First-principles data

According to PET-MAD-S 1.6+D3(BJ) (machine-learned potential), In₂H₂FBr₃ in P3m1 has a lowest zone-center optical phonon frequency (negative if imaginary) of 18.39 cm⁻¹.
According to DFT (r2SCAN), Ba₃Cu₄Sb₄ in C2/m has an E_form of -0.69 eV atom⁻¹.
According to LDA+U, CoGaB2O6 in R-3 (spins ferromagnetic) has a largest local spin magnetic moment μ_spin of 3.017 Bohr magnetons.
According to DFT (r2SCAN), Fe4NiGa2 in R-3m (+0.75% biaxial strain in the (0001) plane) has a N(E) within ~0.2 eV of EF of 0.490 states/eV per atom, a near-EF spin polarization of -25.12 %, a largest local spin magnetic moment μ_spin of 2.637 Bohr magnetons, an elastic strain energy of 1.415 meV per atom and an average in-plane stress (σxx + σyy)/2 (tensile > 0) of 2.635 GPa.
At the SevenNet-0 (machine-learned potential) level, Cu₂GeSeTe₂ in Cmc2₁ shows a GH of 7.09 GPa, an aggregate Young's modulus Y (VRH) of 20.24 GPa, a ν_VRH of 0.428, a polycrystalline longitudinal elastic wave velocity vl of 3.126 km/s, an aggregate shear-wave velocity VS of 1.112 km/s and a Debye temperature from elastic constants of 127.3 K.
According to PET-OMat-S (machine-learned potential), Co3Ni in I4/mmm has a lowest zone-center optical phonon frequency (negative if imaginary) of 154.9 cm⁻¹.
At the HSE06+D3 level, C₉H₇P₃ in P1̄ ((001) biaxial strain, ε = -1%) shows a calculated smallest direct gap of 1.967 eV, an elastic strain energy of -0.043 meV per atom and an average in-plane stress (σxx + σyy)/2 (tensile > 0) of -0.144 GPa.
According to hybrid DFT (HSE06), cubic perovskite KNbO₃ (P = 16 GPa) has a calculated energy gap of 3.04 eV.
According to PET-OMAD-S (machine-learned potential), HfRhSn in Pnma has a lowest zone-center optical phonon frequency (negative if imaginary) of 61.67 cm⁻¹.
According to MACE-MPA-0 (machine-learned potential), In₃Al₂BP₆ in P3m1 (remark: without LO-TO splitting) has a maximum zone-center phonon frequency (no LO-TO splitting) of 587 cm⁻¹.
At the DFT (r2SCAN) level, Sn3Si2 in R-3m (at 1.5 GPa) shows a length of lattice vector a of 4.291 Å, a length of lattice vector c of 52.69 Å, a density of 4.889 g/cm3, a mean nearest-neighbour distance of 2.540 Å, a shortest Si–X distance (X in the first shell) of 2.335 Å and a maximum distance from Si to its first-shell neighbors of 2.613 Å.
According to DFT (r2SCAN), Sn4C2TeSe in P-6m2 has a V/N of 20.3 Å³/atom.
At the SevenNet-0 (machine-learned potential) level, PtCo₃Si₈ in Cmmm (remark: without LO-TO splitting) shows a maximum zone-center phonon frequency (no LO-TO splitting) of 389 cm⁻¹.
At the hybrid DFT (HSE06) level, Cd₂NF in I4₁/amd shows a N(E) within ~0.2 eV of EF of 0.049 states/eV per atom.
At the TASK level, LiSiNO in Pmmn shows a calculated energy gap of 5.77 eV.
At the hybrid DFT (HSE06) level, MnCdS₂ in P4̄m2 (remark: not the ground state; doubtful: it includes the strain energy of another functional's geometry) shows an E_form of -0.74 eV atom⁻¹.
At the DFT (PBEsol) level, MoRu₂Al₆ in Fmmm shows an E_form of -0.45 eV atom⁻¹.
According to hybrid DFT (HSE06), BeAs₂ in C2/c (P = 12 GPa) has a calculated smallest direct gap of 1.046 eV and a hole effective mass (harmonic mean over directions) of 0.206 m₀.
According to PET-OMat-S (machine-learned potential), Nb₂MoIr₃Co₆ in Pmmm ((001) biaxial strain, ε = +2.4%) has a V/N of 13.4 Å³/atom.
According to MACE-MPA-0 (machine-learned potential), Hf₃WSi₂C₆ in P3m1 has a GH of 30.71 GPa, an aggregate Young's modulus Y (VRH) of 86.57 GPa, a C11 of 222.2 GPa, a C12 of 125.9 GPa, a C13 of 115.2 GPa and a C33 of 282.2 GPa.
At the DFT (PBEsol) level, InAlP₂ in P4̄m2 (uniaxial [001] strain of +1%) (remark: without LO-TO splitting) shows a maximum zone-center phonon frequency (no LO-TO splitting) of 410 cm⁻¹.
According to SG4, ScICl in P1 (-1.5% biaxial strain in the (001) plane) (remark: doubtful: the average over energy may be far from the value at the Fermi level itself, and can even change the other way) has a N(E) within ~0.4 eV of EF of 0.663 states/eV per atom.
According to MACE-MPA-0 (machine-learned potential), Pt4CoRuCu8 in P2/m has a V/N of 13.3 Å³/atom.
At the DFT (r2SCAN) level, AuNiF6 in P3 shows a net magnetic moment μ of 0.16 μ_B/atom.